DFT results

With PBE, we obtain for C3NiSb4 [I-42m, No. 121] (at 4 GPa) a near-Fermi-level density of states (DOS, window half-width ≈ 0.2 eV) of 0.123 states/eV per atom. With r2SCAN, we obtain for CaNi2 [Fd-3m] (on the lattice of CaPd2) an elastic constant C44 of 23.38 GPa, a largest on-site spin moment of 0.382 Bohr magnetons, a νH of 0.214, a polycrystalline longitudinal elastic wave velocity vl of 3.575 km/s, a transverse sound velocity vt of the polycrystalline aggregate of 2.158 km/s and a Debye characteristic temperature from elastic data of 266.7 K.